Calculated properties

| compound | symmetry | system | theory | shear modulus [GPa] | Young's modulus [GPa] | lab value |
|---|---|---|---|---|---|---|
| MnFe4Ge6 | C2 | - | r2SCAN | 71 | 175 | - |
| ZrTi2Ga4 | I4/mmm | - | r2SCAN | 76 | 189 | - |
| B1 BaTe | - | - | r2SCAN+rVV10 | 19 | 47 | - |
| LiCdSb | F-43m | - | r2SCAN | 26 | 64 | - |
| MnPtF6 | No. 148 | - | r2SCAN+U | 21 | 51 | - |
| ScP5 | No. 11 | - | r2SCAN+rVV10 | 54 | 132 | - |
| Mg2OsH4 | Cmcm | - | r2SCAN+rVV10 | 50 | 122 | - |
| Bi5Cu2O12 | C2/m | - | r2SCAN | 47 | 126 | - |
| Mn3FeGe4 | R3 | - | r2SCAN | 58 | 144 | - |
| GeO | No. 19 | - | r2SCAN | 19 | 47 | - |
| Ca2H3Br | No. 164 | - | r2SCAN | 29 | 72 | - |
| La2Mo4O15 | No. 2 | spin-paired calculation | r2SCAN | 19.5 | 52.4 | - |
| Sc7Ni2Te2 | No. 44 | - | r2SCAN | 39 | 101 | - |
| Fe3Pd4Cu | No. 123 | - | r2SCAN | 72 | 190 | - |
| rock-salt TaC | Fm-3m | - | r2SCAN | 232 | 567 | shear modulus 221 GPa, Young's modulus 550 GPa |
| K2PbCl4 | Pbam | - | r2SCAN | 8 | 22 | - |